First-principles data

At the r²SCAN ΔSCF on r²SCAN+rVV10 geometries level, a C atom (in CHMnO2; bonded to H and 2 O) of the adsorbed product of the step O-Mn(EtCp)* + HCOOH → O-Mn(O2CH)* + EtCpH (earlier: Mn(EtCp)2 binds at O-H and loses EtCp as EtCpH) on α-cristobalite SiO₂(101) surface with 4.9 single silanol groups per nm² (coverage 0.61 per nm²) (remark: not checked against measurements; the product may have lower forms) shows an initial-state contribution to the C 1s core-level shift relative to C bonded to H and 2 O in gaseous HCOOH of 0.02 eV.